Relaxed structures from a DFT study of an As vacancy near the interface of HfO2 on GaAs(110)

They can include metastable forms and reference structures, such as a clean host or a free molecule. Learned potentials proposed many of the starting structures, and made any amorphous part.

A periodic cell (As47Ga48H4Hf39O78, charge -1), relaxed in r2SCAN:
216
Lattice="11.3358 0 0 0 12.0234 0 -0.0142 0.5917 27.5038" pbc="T T T"
As 7.054 0.159 0.024
Ga 8.225 2.311 0.127
As 1.257 0.139 0.311
As 6.905 4.419 0.3
Ga 2.834 2.091 0.444
As 1.329 4.092 0.433
Ga 8.698 10.419 0.522
Ga 2.669 10.188 0.598
Ga 8.512 6.214 0.65
As 1.292 8.12 0.733
As 7.337 8.368 0.673
Ga 2.64 6.072 0.811
Ga 5.84 0.246 2.236
As 9.85 2.241 2.16
Ga 0.036 0.271 2.424
As 4.289 2.178 2.424
Ga 5.65 4.242 2.44
As 4.311 10.301 2.411
Ga 11.317 4.162 2.469
As 4.301 6.28 2.538
Ga 5.706 8.302 2.544
As 9.966 6.223 2.588
As 9.951 10.316 2.608
Ga 11.286 8.294 2.748
Ga 8.544 2.212 4.247
As 7.084 0.26 4.379
As 1.468 4.221 4.419
As 7.076 4.204 4.431
As 1.419 0.265 4.473
Ga 2.916 2.208 4.464
Ga 8.459 6.218 4.524
Ga 2.804 6.294 4.524
As 7.098 8.267 4.54
Ga 2.965 10.369 4.526
Ga 8.487 10.308 4.586
As 1.451 8.36 4.656
As 9.91 2.233 6.29
Ga 0.018 4.214 6.406
Ga 5.625 4.298 6.447
Ga 11.29 0.215 6.49
As 4.279 2.26 6.48
As 9.935 6.236 6.479
As 4.237 6.305 6.495
Ga 5.651 8.322 6.531
As 4.454 10.47 6.545
Ga 6.092 0.584 6.646
Ga 11.236 8.328 6.618
As 9.728 10.334 6.706
Ga 8.087 1.963 7.971
As 1.446 4.16 8.393
As 7.058 4.184 8.415
As 1.4 0.182 8.494
Ga 2.88 2.146 8.489
Ga 2.813 6.194 8.503
Ga 8.504 6.167 8.467
As 1.434 8.226 8.522
As 7.07 8.166 8.515
Ga 2.883 10.241 8.451
Ga 8.118 10.387 8.813
As 9.763 2.079 10.109
Ga 6.087 11.774 10.094
Ga 11.28 4.066 10.303
As 4.442 1.894 10.364
Ga 5.607 4.055 10.4
As 4.225 6.09 10.516
As 9.915 6.121 10.459
Ga 0.016 8.115 10.522
Ga 5.598 8.113 10.469
As 4.224 10.14 10.482
As 9.937 10.125 10.537
Ga 11.275 12.192 10.506
Ga 8.486 2.213 12.165
As 7.288 12.115 12.238
As 1.499 4.027 12.255
As 7.015 4.133 12.412
Ga 8.361 6.164 12.362
Ga 3.001 2.006 12.456
As 7.008 8.183 12.475
Ga 2.729 10.155 12.477
Ga 2.91 6.04 12.606
As 1.437 8.055 12.552
Ga 8.583 10.078 12.561
As 1.357 12.185 12.583
Ga 5.645 12.038 13.915
As 9.996 2.268 14.149
Ga 0.008 4.392 14.122
As 9.692 6.162 14.392
Ga 11.183 8.132 14.413
As 4.118 10.181 14.423
As 4.322 2.01 14.536
Ga 5.683 4.108 14.498
Ga 5.603 8.182 14.502
Ga 11.155 12.195 14.602
As 4.246 6.113 14.73
As 9.838 10.148 14.714
H 8.921 2.324 15.215
O 1.138 4.963 15.436
O 6.482 11.634 15.588
H 6.518 8.401 15.752
O 7.017 4.107 15.948
O 0.412 7.965 16.321
O 0.096 0.721 16.508
Hf 4.372 11.912 16.599
Hf 8.334 5.592 16.716
Hf 1.581 6.211 16.789
O 8.668 7.885 17.201
O 9.083 3.804 17.283
Hf 10.252 9.054 17.314
O 5.87 1.187 17.442
O 6.538 6.284 17.431
Hf 7.237 11.596 17.371
O 3.099 1.181 17.475
O 2.738 10.743 17.479
Hf 10.406 2.317 17.625
Hf 6.933 2.856 17.611
O 3.246 7.477 17.621
O 8.546 1.298 17.691
O 2.902 4.901 17.71
O 5.38 10.505 17.779
O 8.984 10.645 17.823
O 5.104 3.768 17.859
Hf 4.645 5.937 18.006
O 0.269 5.529 18.056
Hf 1.307 12.185 18.057
O 1.093 2.465 18.206
Hf 3.22 3.012 18.388
Hf 3.711 9.284 18.471
O 8.73 5.937 18.729
O 0.086 10.413 18.664
Hf 7.433 7.563 18.914
O 10.821 0.935 19.131
O 10.624 7.936 19.059
O 5.285 7.756 19.226
O 7.251 11.8 19.485
Hf 10.561 5.929 19.632
Hf 9.324 11.705 19.594
O 7.167 3.224 19.655
O 10.427 3.469 19.673
O 2.161 9.061 19.861
O 7.682 9.274 19.872
O 1.939 0.675 19.988
O 4.355 2.142 20.047
O 4.924 5.233 19.981
O 2.264 3.749 20.059
O 4.206 10.366 20.216
Hf 0.725 2.417 20.434
Hf 0.169 9.153 20.364
Hf 6.281 10.484 20.639
O 7.261 6.822 20.82
Hf 8.787 3.404 20.927
O 8.938 1.261 20.973
Hf 5.54 3.459 20.965
O 0.677 6.399 21.041
O 10.135 10.605 21.077
Hf 3.493 0.597 21.249
O 9.422 5.294 21.23
Hf 5.27 6.801 21.261
O 3.297 7.072 21.453
Hf 2.267 5.174 21.56
O 5.426 12.108 21.615
O 10.049 8.046 21.695
Hf 3.131 9.17 21.741
O 5.298 8.832 21.877
O 0.172 1.29 22.089
O 0.888 3.709 22.113
O 7.228 4.347 22.118
O 4.117 4.291 22.246
O 1.145 8.931 22.232
O 7.543 10.864 22.335
O 2.897 1.88 22.587
Hf 8.193 6.275 22.576
O 3.06 11.066 22.576
O 5.938 2.324 22.708
Hf 9.207 9.589 22.744
Hf 9.674 0.904 22.864
O 9.332 2.999 22.852
Hf 0.21 7.263 23.074
O 5.88 6.515 23.183
O 7.751 8.279 23.335
O 1.784 5.901 23.384
Hf 6.267 12.282 23.404
O 10.004 6.065 23.624
Hf 0.946 2.439 23.75
O 10.04 11.156 23.805
Hf 5.81 8.659 23.915
O 3.541 8.825 23.948
O 7.919 1.148 24.049
Hf 4.233 3.06 23.965
Hf 7.612 3.196 24.014
O 10.263 8.616 24.193
O 5.544 10.614 24.303
O 4.599 0.972 24.492
O 7.823 5.342 24.481
O 10.714 1.467 24.618
Hf 3.416 11.406 24.565
O 1.724 12.468 24.673
O 2.43 3.239 24.83
O 4.019 5.062 24.8
O 0.187 4.243 24.905
O 5.932 3.546 25.016
Hf 5.835 5.698 25.21
O 0.895 7.299 25.175
Hf 2.044 5.277 25.3
O 0.965 9.903 25.334
Hf 9.823 5.114 25.393
Hf 11.308 11.697 25.415
O 5.713 7.638 25.569
Hf 2.559 8.566 25.68
O 8.821 3.396 25.786
Hf 10.737 8.607 26.102
O 3.428 10.344 26.319
O 3.13 6.803 26.428
O 9.744 6.818 26.575
O 10.016 10.46 26.619
H 3.873 2.663 26.788
H 6.419 8.95 26.983

A periodic cell (As47Ga48H4Hf39O78, charge -1), relaxed in r2SCAN:
216
Lattice="11.3358 0 0 0 12.0234 0 -0.0142 0.5917 27.5038" pbc="T T T"
Ga 8.222 2.277 0.113
As 1.237 0.115 0.303
As 6.888 4.378 0.286
Ga 2.817 2.065 0.431
As 1.304 4.061 0.419
Ga 8.679 10.394 0.487
Ga 8.48 6.181 0.632
Ga 2.646 10.16 0.582
As 1.278 8.087 0.717
As 7.316 8.339 0.658
Ga 2.62 6.037 0.804
Ga 5.835 0.202 2.13
As 9.809 2.197 2.178
Ga 0.008 0.248 2.41
As 4.279 2.135 2.404
Ga 5.656 4.185 2.431
As 4.291 10.261 2.375
Ga 11.29 4.11 2.455
As 4.298 6.216 2.519
Ga 5.678 8.254 2.52
As 9.924 6.16 2.566
As 9.944 10.27 2.562
Ga 11.236 8.215 2.704
As 7.08 0.214 4.238
Ga 8.585 2.17 4.343
As 1.402 0.236 4.444
Ga 2.882 2.189 4.431
As 7.072 4.143 4.43
As 1.412 4.17 4.425
Ga 2.85 10.265 4.423
Ga 2.833 6.185 4.516
Ga 8.451 6.156 4.526
As 7.087 8.212 4.508
Ga 8.464 10.25 4.516
As 1.443 8.231 4.571
Ga 5.74 0.284 6.265
As 4.241 2.222 6.443
Ga 11.258 4.065 6.408
As 4.273 10.283 6.429
Ga 11.285 0.289 6.462
As 9.716 2.16 6.504
Ga 5.716 4.182 6.503
As 4.272 6.205 6.506
As 9.919 6.17 6.485
Ga 5.652 8.241 6.493
As 9.927 10.242 6.502
Ga 11.324 8.186 6.553
Ga 7.027 12.122 8.278
As 1.412 4.178 8.382
Ga 2.843 10.259 8.448
As 1.377 0.203 8.494
Ga 2.84 2.166 8.466
As 7.159 4.014 8.457
Ga 8.461 6.085 8.468
Ga 2.837 6.169 8.502
As 1.45 8.213 8.518
As 7.101 8.214 8.483
Ga 8.614 10.156 8.581
As 9.811 2.162 10.132
Ga 11.316 4.068 10.362
Ga 5.67 4.178 10.391
As 9.928 6.145 10.446
Ga 5.762 12.22 10.405
As 4.254 2.17 10.48
As 4.258 6.207 10.518
Ga 0.055 8.102 10.536
Ga 5.638 8.24 10.456
As 4.223 10.258 10.474
Ga 11.317 0.292 10.564
As 10.048 10.176 10.556
Ga 8.597 2.296 12.197
As 1.509 4.157 12.308
As 7.323 12.217 12.285
As 7.049 4.172 12.425
Ga 8.386 6.202 12.353
As 7.027 8.228 12.459
Ga 8.57 10.122 12.513
Ga 2.743 10.198 12.495
Ga 2.92 2.129 12.591
Ga 2.976 6.113 12.646
As 1.46 8.101 12.571
As 1.38 12.229 12.64
Ga 5.671 12.088 13.947
As 10.045 2.337 14.229
Ga 0.007 4.488 14.153
As 9.676 6.232 14.411
Ga 11.183 8.186 14.421
As 4.155 10.215 14.42
Ga 5.721 4.154 14.503
Ga 5.658 8.234 14.511
As 4.355 2.066 14.575
Ga 11.152 12.22 14.622
As 9.81 10.188 14.694
As 4.312 6.169 14.756
H 8.989 2.381 15.315
O 1.179 5.068 15.424
O 6.471 11.664 15.622
H 6.597 8.466 15.738
O 7.035 4.132 15.959
O 0.414 8.021 16.327
O 0.093 0.707 16.525
Hf 4.38 11.931 16.621
Hf 8.338 5.618 16.732
Hf 1.57 6.265 16.826
O 8.667 7.91 17.218
O 9.074 3.829 17.318
Hf 10.247 9.078 17.327
O 6.539 6.309 17.433
Hf 7.24 11.623 17.398
O 3.094 1.196 17.479
O 5.865 1.206 17.477
O 2.739 10.757 17.483
Hf 10.4 2.334 17.621
Hf 6.931 2.879 17.619
O 3.242 7.501 17.63
O 8.539 1.319 17.689
O 2.892 4.929 17.719
O 5.38 10.522 17.803
O 8.987 10.668 17.827
O 5.099 3.792 17.852
O 0.236 5.539 18.043
Hf 4.643 5.954 18.002
Hf 1.307 12.197 18.064
O 1.088 2.481 18.199
Hf 3.216 3.032 18.384
Hf 3.711 9.303 18.483
O 8.722 5.964 18.746
O 0.075 10.434 18.685
Hf 7.427 7.582 18.927
O 10.818 0.955 19.131
O 10.638 7.947 19.056
O 5.282 7.772 19.231
O 7.26 11.81 19.503
Hf 10.553 5.937 19.64
Hf 9.338 11.712 19.606
O 7.163 3.235 19.659
O 10.428 3.486 19.682
O 2.157 9.074 19.866
O 7.693 9.287 19.887
O 1.935 0.685 19.992
O 4.349 2.15 20.044
O 4.923 5.24 19.979
O 2.261 3.757 20.056
O 4.2 10.38 20.228
Hf 0.722 2.424 20.434
Hf 0.167 9.161 20.375
Hf 6.28 10.491 20.648
O 7.254 6.832 20.828
Hf 8.785 3.408 20.93
O 8.939 1.267 20.973
Hf 5.535 3.463 20.968
O 0.674 6.398 21.041
O 10.136 10.615 21.092
Hf 3.493 0.598 21.247
O 9.412 5.3 21.234
Hf 5.263 6.804 21.262
O 3.291 7.075 21.45
Hf 2.267 5.176 21.56
O 5.425 12.112 21.622
O 10.046 8.049 21.688
Hf 3.127 9.172 21.747
O 5.293 8.835 21.879
O 0.167 1.291 22.086
O 0.889 3.71 22.113
O 7.223 4.346 22.121
O 4.111 4.292 22.245
O 1.141 8.928 22.238
O 7.534 10.861 22.344
O 2.894 1.879 22.585
Hf 8.181 6.273 22.583
O 3.053 11.068 22.577
O 5.93 2.323 22.708
Hf 9.197 9.585 22.745
Hf 9.67 0.901 22.865
O 9.33 3 22.853
Hf 0.202 7.257 23.07
O 5.873 6.512 23.182
O 7.743 8.275 23.343
O 1.782 5.9 23.383
Hf 6.259 12.279 23.414
O 9.994 6.061 23.623
Hf 0.939 2.433 23.748
O 10.029 11.151 23.805
Hf 5.801 8.653 23.917
O 3.533 8.818 23.942
O 7.915 1.147 24.041
Hf 4.226 3.053 23.964
Hf 7.606 3.193 24.01
O 10.257 8.609 24.186
O 5.534 10.607 24.305
O 4.588 0.966 24.493
O 7.813 5.338 24.485
O 10.709 1.458 24.615
Hf 3.407 11.397 24.566
O 1.717 12.459 24.67
O 2.423 3.229 24.83
O 4.011 5.051 24.796
O 0.181 4.232 24.89
O 5.925 3.537 25.014
Hf 5.824 5.687 25.212
O 0.882 7.284 25.169
Hf 2.034 5.264 25.295
O 0.959 9.889 25.327
Hf 9.819 5.101 25.388
Hf 11.302 11.683 25.409
O 5.69 7.627 25.568
Hf 2.548 8.549 25.672
O 8.819 3.384 25.775
Hf 10.727 8.588 26.096
O 3.416 10.324 26.313
O 3.115 6.783 26.424
O 9.728 6.804 26.568
O 10.005 10.439 26.603
H 3.856 2.631 26.776
H 6.397 8.915 26.97
As 7.034 0.718 27.434

A periodic cell (As47Ga48H4Hf39O78, charge +1), relaxed in r2SCAN:
216
Lattice="11.3358 0 0 0 12.0234 0 -0.0142 0.5917 27.5038" pbc="T T T"
As 7.061 0.134 0.047
Ga 8.224 2.291 0.11
As 1.274 0.123 0.304
As 6.921 4.397 0.295
Ga 2.852 2.065 0.438
As 1.349 4.057 0.439
Ga 8.71 10.391 0.494
Ga 8.533 6.183 0.644
Ga 2.676 10.169 0.582
As 1.307 8.099 0.728
As 7.358 8.335 0.662
Ga 2.644 6.047 0.8
As 9.854 2.208 2.17
Ga 5.854 0.217 2.251
Ga 0.048 0.256 2.402
As 4.318 2.151 2.423
Ga 5.682 4.205 2.419
As 4.333 10.27 2.392
Ga 0.008 4.113 2.464
As 4.331 6.232 2.509
Ga 5.713 8.263 2.506
As 9.995 6.177 2.579
As 9.981 10.285 2.57
Ga 11.298 8.251 2.721
Ga 8.557 2.175 4.256
As 1.462 0.241 4.44
As 7.099 0.223 4.426
As 1.491 4.166 4.43
As 7.098 4.165 4.423
Ga 2.966 2.171 4.458
Ga 2.861 6.22 4.488
Ga 8.483 6.172 4.491
As 7.12 8.219 4.499
Ga 2.978 10.329 4.474
Ga 8.483 10.257 4.489
As 1.528 8.284 4.583
As 9.895 2.177 6.32
Ga 0.014 4.169 6.396
Ga 5.672 4.252 6.435
Ga 0.04 0.239 6.451
As 4.326 2.215 6.499
As 9.945 6.189 6.455
As 4.281 6.259 6.48
Ga 0.043 8.187 6.525
Ga 5.675 8.285 6.462
As 9.964 10.232 6.463
As 4.44 10.403 6.519
Ga 6.036 0.432 6.67
Ga 8.163 1.881 8.11
Ga 2.833 2.18 8.429
As 7.076 4.126 8.424
As 1.444 4.192 8.374
Ga 2.861 10.238 8.4
As 1.416 0.188 8.487
Ga 8.536 6.111 8.453
Ga 2.863 6.195 8.479
As 1.467 8.202 8.506
As 7.078 8.155 8.481
Ga 8.795 9.842 8.519
As 9.811 2.108 10.142
Ga 11.314 4.101 10.304
Ga 5.65 4.187 10.422
As 4.194 2.199 10.47
As 9.931 6.137 10.453
As 4.247 6.191 10.507
Ga 0.088 8.087 10.531
Ga 5.653 8.205 10.487
As 4.144 10.15 10.476
Ga -0.003 12.245 10.516
As 10.038 10.137 10.56
Ga 5.432 12.175 10.63
Ga 8.501 2.278 12.165
As 7.29 12.161 12.151
As 1.461 4.133 12.291
As 7.019 4.172 12.429
Ga 8.383 6.182 12.359
As 7.011 8.19 12.479
Ga 8.549 10.069 12.514
Ga 2.68 10.199 12.538
Ga 2.866 2.124 12.616
Ga 2.948 6.098 12.626
As 1.444 8.084 12.585
As 1.319 12.23 12.634
Ga 5.671 12.084 13.928
Ga 11.3 4.473 14.145
As 9.969 2.323 14.153
As 9.655 6.222 14.407
Ga 11.151 8.177 14.425
As 4.147 10.222 14.409
Ga 5.686 4.153 14.527
Ga 5.604 8.212 14.518
As 4.346 2.046 14.553
Ga 11.078 12.231 14.641
As 4.256 6.152 14.732
As 9.769 10.181 14.675
H 8.879 2.411 15.198
O 1.142 5.034 15.415
O 6.52 11.683 15.559
H 6.556 8.441 15.731
O 7.009 4.126 15.947
O 0.387 8.013 16.307
O 0.063 0.734 16.506
Hf 4.354 11.936 16.623
Hf 8.316 5.624 16.741
Hf 1.556 6.242 16.815
O 8.65 7.892 17.209
O 9.056 3.825 17.294
Hf 10.232 9.063 17.341
O 5.846 1.197 17.443
O 6.515 6.301 17.429
Hf 7.233 11.618 17.367
O 3.068 1.201 17.46
O 2.727 10.761 17.479
Hf 6.915 2.871 17.616
O 3.228 7.491 17.619
O 8.519 1.32 17.679
Hf 10.379 2.343 17.661
O 2.878 4.92 17.707
O 5.37 10.517 17.748
O 5.081 3.785 17.849
O 8.978 10.666 17.806
O 0.219 5.538 18.036
Hf 4.628 5.945 18.025
Hf 1.282 12.196 18.061
O 1.071 2.47 18.206
Hf 3.199 3.025 18.388
Hf 3.7 9.296 18.474
O 8.706 5.955 18.746
O 0.07 10.421 18.668
Hf 7.408 7.579 18.935
O 10.799 0.936 19.135
O 10.618 7.945 19.056
O 5.269 7.768 19.23
O 7.237 11.801 19.476
Hf 10.542 5.937 19.642
Hf 9.308 11.7 19.609
O 7.151 3.228 19.654
O 10.41 3.468 19.672
O 2.153 9.073 19.86
O 7.693 9.29 19.873
O 1.927 0.681 19.983
O 4.338 2.149 20.037
O 4.914 5.238 19.981
O 2.244 3.756 20.055
O 4.206 10.372 20.211
Hf 0.713 2.416 20.445
Hf 0.163 9.159 20.375
Hf 6.276 10.488 20.65
O 7.244 6.834 20.831
Hf 8.769 3.403 20.934
O 8.923 1.258 20.977
Hf 5.526 3.457 20.968
O 0.668 6.399 21.036
O 10.131 10.607 21.085
Hf 3.486 0.598 21.244
O 9.408 5.293 21.231
Hf 5.254 6.796 21.278
O 3.284 7.074 21.451
Hf 2.257 5.173 21.56
O 5.422 12.115 21.611
O 10.045 8.046 21.691
Hf 3.126 9.171 21.741
O 5.293 8.831 21.878
O 0.16 1.287 22.093
O 0.88 3.706 22.116
O 7.214 4.349 22.117
O 4.108 4.295 22.242
O 1.14 8.929 22.234
O 7.537 10.865 22.337
O 2.89 1.881 22.583
Hf 8.182 6.273 22.582
O 3.058 11.067 22.573
O 5.929 2.326 22.71
Hf 9.199 9.585 22.746
Hf 9.662 0.903 22.871
O 9.318 2.998 22.857
Hf 0.203 7.259 23.071
O 5.871 6.513 23.193
O 7.745 8.276 23.34
O 1.774 5.897 23.383
Hf 6.257 12.282 23.404
O 9.996 6.061 23.621
Hf 0.94 2.431 23.754
O 10.035 11.151 23.806
Hf 5.806 8.661 23.918
O 3.538 8.822 23.94
Hf 4.224 3.057 23.964
Hf 7.596 3.193 24.014
O 7.907 1.146 24.058
O 10.258 8.609 24.192
O 5.538 10.614 24.303
O 4.591 0.97 24.493
O 7.813 5.336 24.485
O 10.708 1.461 24.622
Hf 3.413 11.401 24.563
O 1.719 12.461 24.67
O 2.426 3.228 24.841
O 4.008 5.058 24.789
O 0.182 4.236 24.907
O 5.919 3.544 25.023
Hf 5.821 5.697 25.206
O 0.894 7.291 25.175
Hf 2.036 5.267 25.294
O 0.969 9.89 25.335
Hf 9.815 5.102 25.384
Hf 11.306 11.685 25.402
O 5.696 7.638 25.573
Hf 2.566 8.553 25.669
O 8.815 3.381 25.788
Hf 10.744 8.591 26.093
O 3.43 10.329 26.318
O 3.126 6.786 26.427
O 9.755 6.797 26.577
O 10.02 10.447 26.614
H 3.903 2.64 26.798
H 6.446 8.89 26.968

A periodic cell (As47Ga48H4Hf39O78, charge +2, net moment 1 μB), relaxed in r2SCAN:
216
Lattice="11.3358 0 0 0 12.0234 0 -0.0142 0.5917 27.5038" pbc="T T T"
As 7.051 0.111 0
Ga 8.195 2.277 0.085
As 1.251 0.112 0.303
As 6.895 4.377 0.285
Ga 2.827 2.048 0.426
As 1.329 4.037 0.439
Ga 8.695 10.368 0.471
Ga 8.507 6.16 0.621
As 7.34 8.315 0.644
Ga 2.648 10.152 0.562
As 1.287 8.082 0.724
Ga 2.619 6.033 0.793
Ga 5.826 0.191 2.174
As 9.819 2.179 2.188
Ga 0.019 0.235 2.391
As 4.303 2.129 2.412
Ga 11.314 4.087 2.447
Ga 5.658 4.186 2.394
As 4.311 10.241 2.363
As 4.318 6.215 2.497
Ga 5.7 8.241 2.48
As 9.963 6.143 2.557
As 9.963 10.258 2.555
Ga 11.257 8.207 2.69
As 7.111 0.178 4.345
Ga 8.515 2.192 4.272
As 1.441 0.216 4.423
Ga 2.923 2.165 4.422
As 1.477 4.164 4.405
As 7.084 4.167 4.403
Ga 2.869 10.243 4.376
Ga 2.868 6.199 4.478
Ga 8.491 6.161 4.486
As 7.111 8.193 4.477
Ga 8.497 10.204 4.488
As 1.466 8.217 4.56
Ga 5.52 0.196 6.144
As 9.953 2.179 6.295
Ga 0.054 4.2 6.394
Ga 5.708 4.201 6.414
As 4.258 10.187 6.446
Ga 0.054 0.196 6.452
As 4.273 2.215 6.495
As 4.287 6.196 6.484
As 9.944 6.19 6.458
Ga 0.028 8.195 6.538
Ga 5.704 8.197 6.452
As 9.945 10.23 6.477
Ga 8.682 2.396 8.339
As 1.468 4.2 8.385
As 1.417 0.185 8.493
Ga 2.832 2.17 8.477
As 7.069 4.198 8.452
Ga 2.888 6.197 8.498
Ga 8.554 6.193 8.467
As 1.457 8.184 8.516
As 7.085 8.207 8.482
Ga 8.7 10.01 8.535
Ga 2.827 10.218 8.451
As 9.998 2.199 10.358
Ga 0.094 4.216 10.379
As 4.24 2.18 10.471
Ga 5.647 4.193 10.474
As 4.264 6.207 10.525
As 9.945 6.174 10.467
Ga 0.089 8.123 10.547
Ga 5.666 8.217 10.488
As 4.181 10.174 10.473
Ga 5.543 12.171 10.537
As 10.034 10.165 10.553
Ga 0.06 12.211 10.556
As 7.315 12.187 12.168
Ga 8.497 2.308 12.261
As 1.542 4.171 12.341
Ga 8.403 6.217 12.379
As 7.034 4.208 12.454
As 7.035 8.224 12.474
Ga 8.579 10.103 12.529
Ga 2.721 10.209 12.544
Ga 2.913 2.128 12.62
As 1.462 8.108 12.589
Ga 2.989 6.144 12.671
As 1.364 12.237 12.659
Ga 5.69 12.103 13.934
As 10.012 2.346 14.196
Ga -0.003 4.501 14.161
As 9.679 6.238 14.417
Ga 11.173 8.195 14.437
As 4.182 10.233 14.411
Ga 5.654 8.242 14.529
As 4.37 2.065 14.56
Ga 5.697 4.176 14.552
As 9.789 10.196 14.681
Ga 11.101 12.238 14.658
As 4.302 6.19 14.758
H 8.963 2.432 15.282
O 1.182 5.077 15.413
O 6.536 11.697 15.563
H 6.62 8.477 15.728
O 7.023 4.135 15.952
O 0.398 8.033 16.314
O 0.072 0.736 16.512
Hf 4.361 11.945 16.633
Hf 8.326 5.638 16.756
Hf 1.556 6.262 16.843
O 8.66 7.894 17.214
O 9.052 3.833 17.315
O 6.521 6.31 17.432
Hf 10.239 9.069 17.353
Hf 7.239 11.626 17.373
O 3.071 1.21 17.459
O 5.848 1.203 17.45
O 2.733 10.768 17.479
Hf 6.92 2.878 17.623
O 3.23 7.499 17.628
O 8.523 1.326 17.684
Hf 10.381 2.354 17.674
O 2.879 4.931 17.718
O 5.084 3.794 17.844
O 5.375 10.523 17.751
O 8.981 10.668 17.808
O 0.201 5.534 18.029
Hf 4.632 5.951 18.028
Hf 1.287 12.202 18.066
O 1.074 2.474 18.208
Hf 3.201 3.032 18.391
Hf 3.702 9.305 18.479
O 0.07 10.427 18.675
O 8.705 5.966 18.759
Hf 7.412 7.588 18.942
O 10.802 0.94 19.139
O 10.633 7.946 19.057
O 5.273 7.775 19.235
O 7.241 11.804 19.481
Hf 10.543 5.937 19.649
Hf 9.314 11.702 19.612
O 7.151 3.231 19.658
O 10.413 3.469 19.677
O 2.154 9.079 19.863
O 7.703 9.295 19.886
O 1.929 0.683 19.986
O 4.339 2.15 20.038
O 4.913 5.239 19.984
O 2.245 3.757 20.058
O 4.207 10.38 20.213
Hf 0.165 9.165 20.38
Hf 0.716 2.415 20.45
Hf 6.277 10.493 20.652
O 7.244 6.835 20.834
Hf 8.77 3.401 20.936
O 8.923 1.259 20.98
Hf 5.525 3.458 20.97
O 0.668 6.393 21.04
O 10.132 10.61 21.09
Hf 3.49 0.595 21.244
O 9.406 5.29 21.233
Hf 5.253 6.802 21.274
O 3.283 7.073 21.452
Hf 2.262 5.17 21.561
O 5.425 12.116 21.616
O 10.044 8.043 21.685
Hf 3.124 9.171 21.741
O 5.29 8.834 21.881
O 0.157 1.284 22.096
O 0.884 3.703 22.122
O 7.212 4.345 22.118
O 4.105 4.288 22.245
O 1.139 8.927 22.238
O 7.534 10.863 22.343
O 2.889 1.873 22.588
Hf 8.178 6.268 22.582
O 3.058 11.065 22.574
O 5.93 2.323 22.715
Hf 9.192 9.581 22.74
Hf 9.658 0.9 22.872
O 9.315 2.997 22.862
Hf 0.198 7.253 23.063
O 5.866 6.509 23.191
O 7.741 8.27 23.341
O 1.773 5.896 23.384
Hf 6.256 12.277 23.411
O 9.992 6.056 23.62
Hf 0.938 2.422 23.755
O 10.03 11.144 23.805
Hf 5.805 8.659 23.918
O 3.533 8.818 23.939
Hf 4.217 3.048 23.963
Hf 7.583 3.188 24.005
O 7.905 1.143 24.063
O 10.249 8.602 24.186
O 5.535 10.609 24.312
O 4.587 0.965 24.498
O 7.808 5.326 24.485
O 10.705 1.453 24.624
Hf 3.411 11.395 24.561
O 1.713 12.447 24.677
O 2.422 3.216 24.85
O 3.997 5.052 24.784
O 0.179 4.225 24.904
O 5.911 3.54 25.026
Hf 5.809 5.693 25.19
O 0.88 7.279 25.175
Hf 2.027 5.257 25.285
O 0.958 9.874 25.34
Hf 9.809 5.09 25.375
Hf 11.295 11.674 25.393
O 5.681 7.631 25.572
Hf 2.556 8.54 25.656
O 8.807 3.373 25.795
Hf 10.732 8.576 26.082
O 3.415 10.315 26.318
O 3.109 6.774 26.432
O 9.738 6.781 26.575
O 10.005 10.434 26.611
H 3.894 2.618 26.804
H 6.422 8.863 26.955
